Simulation summary

formula & symmetry & method & excess enthalpy over a mechanical mixture of F4̄3m SiC and F4̄3m SiGe [meV atom⁻¹] \\
\hline
cubic Si₄GeC₃ & #215 & PET-OMAD-S (machine-learned potential) & 367.8 \\